{"formula": "Zr2Ti2C3N", "sg": "R-3m", "case": "(11-20) surface, 7.9 Å film", "xc": "vdW-DF3-opt1", "work function [eV]": 3.76}
{"formula": "AuAg4In (100)", "sg": "C2/m", "case": "17.3 Å thin film", "xc": "DFT (PBEsol)", "remark": "doubtful: the k-mesh, or the interpolation on it, may be too coarse", "work function [eV]": 4.26}
{"formula": "MoCu5 (110)", "sg": "P4/mmm", "case": "5.4 Å thin film", "xc": "r2SCAN meta-GGA", "work function [eV]": 4.48}
{"formula": "anti-ThCr2Si2-type Gd2BiO2 (100)", "case": "3.9 Å thin film", "xc": "HSE06 hybrid DFT", "remark": "doubtful", "work function [eV]": 4.35}
{"formula": "Pd3Bi", "sg": "Pmma", "case": "(100) surface, 21.1 Å film", "xc": "HSE06 hybrid DFT", "work function [eV]": 4.53}
{"formula": "Sr5AgO6 (010)", "sg": "C2/m", "case": "15.8 Å thin film", "xc": "HSEsol", "work function [eV]": 1.86}
{"formula": "InAu2SbBi2", "case": "(11-20) film, about 9 Å thick (on the ordered crystal's own axes)", "xc": "HSE06 hybrid DFT", "work function [eV]": 4.28}
{"formula": "TaWCo4 (10-10)", "sg": "P6_3mc", "case": "4.0 Å thin film", "xc": "r2SCAN meta-GGA", "work function [eV]": 4.28}
{"formula": "Ti2TaRu6Al3 (10-10)", "sg": "P-3m1", "case": "11.1 Å thin film", "xc": "HSE06 hybrid DFT", "work function [eV]": 4.13}
{"formula": "LaAu2Zn2 (100)", "sg": "I4/mmm", "case": "6.1 Å thin film", "xc": "r2SCAN meta-GGA", "work function [eV]": 3.57}
{"formula": "Ta8Rh", "case": "(110)-oriented slab, ~14 Å thick, outermost Ta replaced by Nb", "xc": "r2SCAN meta-GGA", "work function [eV]": 4.60}
{"formula": "V8Ru (101)", "sg": "I4/mmm", "case": "5.6 Å thin film", "xc": "HSE06 hybrid DFT", "work function [eV]": 3.76}
{"formula": "Zr2ZnC", "case": "(001)-oriented slab, thickness ≈ 9 Å, indices referred to the ordered cell, Li substituted for the outermost Zn", "xc": "DFT (PBEsol)", "work function [eV]": 3.53}
{"formula": "CaZnIn4", "case": "(110)-oriented slab, thickness: approx. 13 Å, indexing: ordered cell", "xc": "DFT (PBEsol)", "work function [eV]": 3.65}
{"formula": "Ca3Sn", "sg": "P63/mmc", "case": "(10-11) surface, 8.2 Å film", "xc": "r2SCAN meta-GGA", "work function [eV]": 3.10}
{"formula": "FeCoPt2", "sg": "I4/mmm", "case": "(100) surface, 5.7 Å film", "xc": "DFT (PBEsol)", "work function [eV]": 5.13}
{"formula": "NiTa2S6", "sg": "C2/m", "case": "sheet, 1 layer", "xc": "BEEF-vdW", "work function [eV]": 5.85}
{"formula": "TiHf2NbC4 (11-20)", "sg": "R3m", "case": "6.4 Å thin film", "xc": "HSEsol", "work function [eV]": 3.34}
{"formula": "VZnGa2 (100)", "sg": "I-4m2", "case": "7.3 Å thin film", "xc": "DFT-LDA", "remark": "doubtful: the cells may be in different spin or electronic states, so their differences needn't come from the stated change", "work function [eV]": 4.21}
{"formula": "PtHg", "case": "(110) film, about 8 Å thick, with Mn for the outermost Hg", "xc": "HSE06 hybrid DFT", "work function [eV]": 4.41}
{"formula": "TaMo6 (0001)", "sg": "R-3m", "case": "6.4 Å thin film", "xc": "DFT (PBEsol)", "work function [eV]": 3.96}
{"formula": "Ni2GaS3 (010)", "sg": "Cc", "case": "16.2 Å thin film", "xc": "DFT (PBEsol)", "work function [eV]": 5.43}
{"formula": "SrAg2GaS4 (100)", "sg": "I-42m", "case": "6.7 Å thin film", "xc": "DFT (PBEsol)", "work function [eV]": 6.10}
{"formula": "Hf2Pt3Pd", "case": "(110)-oriented slab, ca. 7 Å thick", "xc": "r2SCAN meta-GGA", "work function [eV]": 4.44}
{"formula": "CoPtSe4", "case": "neutral Se on the Co site in a sheet, calculated in a cell of 36 atoms", "xc": "N12", "work function [eV]": 5.04}
{"formula": "LaZnAl (110)", "sg": "C2/m", "case": "11.8 Å thin film", "xc": "HSE06 hybrid DFT", "work function [eV]": 3.10}
{"formula": "GaAlGe", "case": "(110)-oriented slab, thickness ≈ 11 Å, indices referred to the ordered cell, Cd substituted for the outermost Al", "xc": "r2SCAN meta-GGA", "work function [eV]": 4.18}
{"formula": "Sc5GeTe4", "sg": "I4/m", "case": "(110) surface, 12.9 Å film", "xc": "DFT (PBEsol)", "work function [eV]": 3.36}
{"formula": "YbHg2", "case": "(11-20)-oriented slab, ~10 Å thick, outermost Hg replaced by Au", "xc": "DFT-LDA", "work function [eV]": 4.09}
{"formula": "Co3NiSiGe (100)", "sg": "Pmn2_1", "case": "3.7 Å thin film", "xc": "r2SCAN meta-GGA", "work function [eV]": 4.53}
{"formula": "PdNi4S8 (001)", "sg": "F-43m", "case": "9.4 Å thin film", "xc": "r2SCAN+rVV10", "work function [eV]": 5.57}
{"formula": "MgTi (101)", "sg": "P4/nmm", "case": "13.7 Å thin film", "xc": "r2SCAN+rVV10", "work function [eV]": 3.67}